VGe₂ (space group No. 180) by DFT-r2SCAN (remark: doubtful: the average over energy may be far from the value at the Fermi level itself, and can even change the other way) → electronic DOS in a window of about ±0.2 eV centered on the Fermi energy 0.577 states/eV per atom
Zn₄Co₂Y₃ (space group No. 174) by r2SCAN+rVV10 → electronic DOS in a window of about ±0.2 eV centered on the Fermi energy 0.754 states/eV per atom
GaMn₆Ge (space group No. 123), +1% biaxial strain in the (100) plane by HSEsol → electronic DOS in a window of about ±0.2 eV centered on the Fermi energy 0.355 states/eV per atom, spin polarisation of the electronic states near the Fermi level 18.17 %, largest local magnetic moment (spin contribution) 4.447 Bohr magnetons
V₂Ti₃N₄ (space group No. 12), at 8 GPa by DFT-HSE06 → electronic DOS in a window of about ±0.2 eV centered on the Fermi energy 0.159 states/eV per atom
PtRb₄As₂ (space group No. 166), at 4.5 GPa by DFT-PBEsol → electronic DOS in a window of about ±0.2 eV centered on the Fermi energy 0.838 states/eV per atom
SnTi₂ (space group No. 194), +2.4% biaxial strain in the (10-10) plane, other dimensions held by DFT (LDA) → electronic DOS in a window of about ±0.2 eV centered on the Fermi energy 0.653 states/eV per atom, total energy per atom referenced to zero strain 17.93 meV/atom, half-trace of the in-plane stress tensor (compression negative) 6.427 GPa
Ni₂TiSi₆ (space group No. 71), +1% biaxial strain in the (010) plane by DFT-PBEsol → electronic DOS in a window of about ±0.2 eV centered on the Fermi energy 0.454 states/eV per atom, total energy per atom referenced to zero strain 1.462 meV/atom, half-trace of the in-plane stress tensor (compression negative) 1.645 GPa
Cd₂Si (space group No. 225) by AM05 → electronic DOS in a window of about ±0.2 eV centered on the Fermi energy 0.240 states/eV per atom, ⟨vF⟩ 9.246 10⁵ m/s